hexagonal beryllia (BeO) (P63mc, no. 186), diffusion of interstitial Ta, wurtzite, 2+ charge state, unpaired electrons: 1; HSE; migration barrier (within the (0 0 1) plane): 1.75 eV
monoclinic GeS2O6 (P21/c, no. 14), substitutional C impurity at the O site, site 4e at 0.28 0.17 0.97; DD-RSH-CAM; transition level above valence band (+1/0): 3.98 eV; transition level below conduction band (+1/0): 3.29 eV; transition level above valence band (0/-1): 4.92 eV; transition level below conduction band (0/-1): 2.36 eV; transition level above valence band (-1/-2): 6.22 eV; transition level below conduction band (-1/-2): 1.05 eV
CdI2-type nickel dioxide, O diffusion via vacancies, ion charge: -2, path: the easiest; r2SCAN+U+rVV10 on a learned potential's paths; migration barrier: 2.62 eV
sphalerite-type cadmium telluride, substitutional In impurity at the Cd site complexed with a substitutional In impurity at the Cd site; r²SCAN; metastable transition level above valence band (+2/+1): 1.16 eV; metastable transition level above valence band (+1/0): 1.22 eV
titania-II, (110) surface plane, outermost layer O, subsurface Ti; r²SCAN; outer atoms move out from slab middle (O): -0.08 Å
diamond cubic Si (Fd-3m), interstitial Fe; r2SCAN with HSE06 band edges; zero phonon line (electron capture at charge +1): 0.68 eV; relaxation energy (electron capture at charge +1): 0.09 eV; mean phonon energy (electron capture at charge +1): 37 meV; lower bound on the Huang Rhys factor (electron capture at charge +1): 2.6; classical barrier to nonradiative capture (electron capture at charge +1): 0.91 eV; emission peak if radiative (electron capture at charge +1): 0.59 eV
orthorhombic AgBaP3O9 (P212121, no. 19), substitutional N impurity at the O site, site 4a at 0.08 0.4 0.77; HSE (remark: further charges may be stable); transition level above valence band (0/-1): 0.91 eV; transition level below conduction band (0/-1): 4.21 eV
Rb2CuTaSe4 (Fddd), interstitial Se; r2SCAN+rVV10 with HSE06 band edges; unpaired electrons (charge +1): 1; unpaired electrons (charge 0): 0.00; unpaired electrons (charge -1): 1; unpaired electrons (charge -2): 0.00